When CW<sub>2</sub> [Pnnm] is calculated with r²SCAN, the resistivity times mean free path along worst axis is 11.6 ×10⁻¹⁶ Ω m².